Simulation summary

1. dissociative electron capture by gaseous PbF$_{3}$ to give PbF$_{2}$⁻ and atomic fluorine: B2GP-PLYP-D3(BJ)//ωB97X-D3(BJ) (remark: not checked against measurements) thermodynamic threshold energy at 0 K 0.03 eV
2. the gas-phase ion-pair formation e⁻ + InCl2(Me-amd) → InCl(Me-amd)⁺ + Cl⁻ + e⁻, Me-amd: N,N'-dimethylacetamidinato: r2SCAN-D4//ωB97X-D3(BJ) (remark: not checked against measurements) thermodynamic threshold energy at 0 K 6.89 eV
3. gas-phase ion-pair formation e⁻ + MeOH → OCH3⁺ (rearranged) + H⁻ + e⁻, parent molecule: methanol: r2SCAN-D4//ωB97X-D3(BJ) (remark: not checked against measurements) thermodynamic threshold energy at 0 K 10.91 eV
4. gas-phase SiH$_{3}$⁺ formation via e⁻ + Ga(SiH$_{3}$)$_{2}$ → Ga(SiH$_{3}$) + SiH$_{3}$⁺ + 2e⁻: B2GP-PLYP-D3(BJ)//ωB97X-D3(BJ) (remark: not checked against measurements) thermodynamic threshold energy at 0 K 9.50 eV